First-principles data

With r2SCAN, we obtain for Mg2Zn3O5 (I-4m2) (-1% biaxial strain in the (001) plane) a perpendicular strain ε⊥ along the (001) normal of 1.443 %.
With r2SCAN, we obtain for MgPd5 (P-62m) a volume of 15.1 Å³ per atom.
With mBEEF, we obtain for Mo5W3 (Im-3m) a ΔHf of -0.01 eV atom⁻¹.
With RS-DDH, we obtain for GeO8SnSr4 (C2/m) a calculated minimum vertical band gap of 5.455 eV.